CuTiO₃ (space group P1̄, #2) by Boltzmann equation in r2SCAN+U (remark: without scattering by spins) → ratio of the best direction's lattice thermal conductivity to the worst's at 300 K by the Boltzmann equation in r2SCAN+U 2.18, lattice thermal conductivity in its worst direction at 300 K by the Boltzmann equation in r2SCAN+U 4.65 W/(m K), mean lattice thermal conductivity in r2SCAN+U at 300 K 8.05 W/(m K)
CuGeO₃ (space group P2₁/c, #14) by Boltzmann equation in r2SCAN+U (remark: without scattering by spins) → ratio of the best direction's lattice thermal conductivity to the worst's at 300 K by the Boltzmann equation in r2SCAN+U 1.52, lattice thermal conductivity in its worst direction at 300 K by the Boltzmann equation in r2SCAN+U 9.63 W/(m K), mean lattice thermal conductivity in r2SCAN+U at 300 K 11.62 W/(m K)